Computed values

compound & symmetry & functional & magnetic moment [μ_B/atom] \\
\hline
Ta3GdO9 & C2/m, monoclinic & DFT-r2SCAN & 0.00 \\
LaFr2F6 & P-62m, hexagonal & DFT-r2SCAN & 0.11 \\
LiGdNiPb & F-43m & DFT-r2SCAN & 0.00 \\
Rb2SrPuBr6 & P21/c & r2SCAN+U & 0.60 \\